Calculated properties

1. tetragonal Mg₂BC₂ (I4/mmm): MS1 (remark: doubtful: the cell and its end members may not have kept one structure) enthalpy of mixing ΔH_mix from the C2/m end members Mg₂C₃ and Mg₂B₃ -160.2 meV per atom
2. Mg2B2C (C2/m): RPA@r2SCAN (remark: doubtful: it includes the strain energy of another functional's geometry) enthalpy of mixing ΔH_mix from the C2/m end members Mg₂C₃ and Mg₂B₃ -87.61 meV per atom